Simulation summary

Y4SeS5 (Cm) by r²SCAN => mean distance from Se to its 4 nearest neighbours 2.876 Å, mean distance from S to its 4 nearest neighbours 2.746 Å
Ag2Al2SeS3 (C2) by HSE => mean distance from Se to its 4 nearest neighbours 2.531 Å, mean distance from S to its 4 nearest neighbours 2.423 Å
Cd5ZnSe4Te2 (Cm) by HSE => mean distance from Se to its 4 nearest neighbours 2.661 Å
Cu2HgSnSe2STe (Cm) by r²SCAN => mean distance from Se to its 4 nearest neighbours 2.546 Å, mean distance from S to its 4 nearest neighbours 2.409 Å
BeZnTeSe (Pmc21) by r²SCAN => mean distance from Se to its 4 nearest neighbours 2.386 Å
Mg2CdZnSe3S (Cm) by r²SCAN => mean distance from Se to its 4 nearest neighbours 2.557 Å, mean distance from S to its 4 nearest neighbours 2.478 Å
Cd3Se2S (Cmc21) by r²SCAN => mean distance from Se to its 4 nearest neighbours 2.655 Å
Hg4STeSe2 (Cm) by r²SCAN => mean distance from Se to its 4 nearest neighbours 2.692 Å, mean distance from Te to its 4 nearest neighbours 2.799 Å